{"formula": "Cr2Ti3Hf2N7", "sg": "R3m, rhombohedral", "xc": "PBEsol+DMFT", "largest lasting moment of a d shell in the paramagnet [μB]": 2.019, "largest instantaneous moment of a d shell [μB]": 2.513}
{"formula": "VW2CN2", "sg": "P-6m2", "xc": "PBEsol+DMFT", "largest lasting moment of a d shell in the paramagnet [μB]": 0.142, "largest instantaneous moment of a d shell [μB]": 1.708, "mass enhancement of the quasiparticles": 1.149}
{"formula": "CoCrAs2", "sg": "Pmn21, orthorhombic", "case": "(100) facet, d_slab = 10.4 Å", "xc": "PBEsol+DMFT", "largest lasting moment of a d shell in the paramagnet [μB]": 3.659, "largest instantaneous moment of a d shell [μB]": 3.859}
{"formula": "Mn2CoAl", "sg": "F-43m, cubic", "case": "Na at the Mn position (NaMn) (next to 4 Co and 4 Mn), sublattice concentration 1/16", "xc": "PBEsol+DMFT", "largest lasting moment of a d shell in the paramagnet [μB]": 3.267, "largest instantaneous moment of a d shell [μB]": 3.495}
{"formula": "B20 PtAl", "sg": "P213, cubic", "case": "Fe at the Pt position (FePt), sublattice concentration 1/16", "xc": "PBEsol+DMFT", "largest lasting moment of a d shell in the paramagnet [μB]": 1.718, "largest instantaneous moment of a d shell [μB]": 2.168}
{"formula": "CoPt4Ni3Si8", "sg": "Pm", "case": "neutral Pt vacancy (site 1 of 4), 32-atom cell", "xc": "PBEsol+DMFT", "largest lasting moment of a d shell in the paramagnet [μB]": 0.107, "largest instantaneous moment of a d shell [μB]": 1.329}
{"formula": "WRu2Zn", "sg": "P4/mmm, tetragonal", "xc": "PBEsol+DMFT", "largest lasting moment of a d shell in the paramagnet [μB]": 0.073, "largest instantaneous moment of a d shell [μB]": 1.480, "mass enhancement of the quasiparticles": 1.092}
{"formula": "Ru8GeSi7", "sg": "P4/mmm, tetragonal", "xc": "PBEsol+DMFT", "largest lasting moment of a d shell in the paramagnet [μB]": 0.045, "largest instantaneous moment of a d shell [μB]": 1.408}
{"formula": "stannite-type Cu2CdSiTe4", "case": "Ti at the Cu position (TiCu), sublattice concentration 1/8", "xc": "PBEsol+DMFT", "largest lasting moment of a d shell in the paramagnet [μB]": 2.521, "largest instantaneous moment of a d shell [μB]": 2.721}
{"formula": "infinite-layer LaNiO2", "case": "Ga at the Ni position (GaNi), sublattice concentration 1/8", "xc": "PBEsol+DMFT", "largest lasting moment of a d shell in the paramagnet [μB]": 0.892, "largest instantaneous moment of a d shell [μB]": 1.104}
{"formula": "PtCoCu2Al4", "sg": "I4/mmm, tetragonal", "xc": "PBEsol+DMFT", "largest lasting moment of a d shell in the paramagnet [μB]": 0.322, "largest instantaneous moment of a d shell [μB]": 1.360, "mass enhancement of the quasiparticles": 1.313}
{"formula": "InNiO3", "sg": "R3c, rhombohedral", "xc": "PBEsol+DMFT", "largest lasting moment of a d shell in the paramagnet [μB]": 0.711, "largest instantaneous moment of a d shell [μB]": 1.410, "mass enhancement of the quasiparticles": 2.859}
{"formula": "Nb2Co7", "sg": "C2/m", "xc": "PBEsol+DMFT", "largest lasting moment of a d shell in the paramagnet [μB]": 0.410, "largest instantaneous moment of a d shell [μB]": 1.748, "mass enhancement of the quasiparticles": 1.599}
{"formula": "Ba2Fe2OS2F2", "sg": "I4/mmm, tetragonal", "case": "neutral S vacancy (VS), periodic cell with 36 atoms", "xc": "PBEsol+DMFT", "largest lasting moment of a d shell in the paramagnet [μB]": 3.816, "largest instantaneous moment of a d shell [μB]": 3.844}
{"formula": "ZrNiCuZn", "sg": "F-43m, cubic", "case": "Co at the Ni position (CoNi), sublattice concentration 1/8", "xc": "PBEsol+DMFT", "largest lasting moment of a d shell in the paramagnet [μB]": 0.704, "largest instantaneous moment of a d shell [μB]": 1.538}
{"formula": "Mg3RhPd2Ga3", "sg": "P-62m, hexagonal", "xc": "PBEsol+DMFT", "largest lasting moment of a d shell in the paramagnet [μB]": 0.060, "largest instantaneous moment of a d shell [μB]": 1.109}
{"formula": "Ti3Mn3SiAs2", "sg": "P-62m", "case": "Al substituting for As, 1 in 6", "xc": "PBEsol+DMFT", "largest lasting moment of a d shell in the paramagnet [μB]": 1.725, "largest instantaneous moment of a d shell [μB]": 2.574}
{"formula": "SrCaCu2Cl8", "sg": "I422", "xc": "PBEsol+DMFT", "largest lasting moment of a d shell in the paramagnet [μB]": 0.808, "largest instantaneous moment of a d shell [μB]": 0.906}
{"formula": "V4Mo3Co", "sg": "P4/mmm, tetragonal", "case": "W at the Mo position (W_Mo) (8-fold site), sublattice concentration 1/12", "xc": "PBEsol+DMFT", "largest lasting moment of a d shell in the paramagnet [μB]": 0.518, "largest instantaneous moment of a d shell [μB]": 1.882}
{"formula": "LiCu2GaS4", "sg": "Fmm2, orthorhombic", "xc": "PBEsol+DMFT", "largest lasting moment of a d shell in the paramagnet [μB]": 0.055, "largest instantaneous moment of a d shell [μB]": 0.534, "mass enhancement of the quasiparticles": 1.043}
{"formula": "Hf2NbVN4", "sg": "Cm", "case": "(010) surface, 4.7 Å film", "xc": "PBEsol+DMFT", "largest lasting moment of a d shell in the paramagnet [μB]": 0.463, "largest instantaneous moment of a d shell [μB]": 1.776, "mass enhancement of the quasiparticles": 1.238}
{"formula": "Fe3Pt", "sg": "Pm-3n, cubic", "xc": "PBEsol+DMFT", "largest lasting moment of a d shell in the paramagnet [μB]": 2.250, "largest instantaneous moment of a d shell [μB]": 2.612}
{"formula": "RuPb3O6", "sg": "Cmc21", "case": "neutral O vacancy (site 1 of 4), 40-atom cell", "xc": "PBEsol+DMFT", "largest lasting moment of a d shell in the paramagnet [μB]": 1.687, "largest instantaneous moment of a d shell [μB]": 2.146}
{"formula": "NbRh", "sg": "P4/mmm, tetragonal", "case": "W at the Nb position (WNb), 12.5% W doping", "xc": "PBEsol+DMFT", "largest lasting moment of a d shell in the paramagnet [μB]": 0.120, "largest instantaneous moment of a d shell [μB]": 1.727}